orthorhombic-I ZrO2 (Pbca): calculated and measured properties

Bulk modulus: calculated: r2SCAN+rVV10 227 GPa; r²SCAN 225 GPa; GGA-PBEsol 220 GPa | lab: 290 GPa (OI); 220 GPa (high-pressure orthorhombic-I, powder, isothermal, zero-pressure value from 10-25 GPa data, derivative assumed 5, static compression)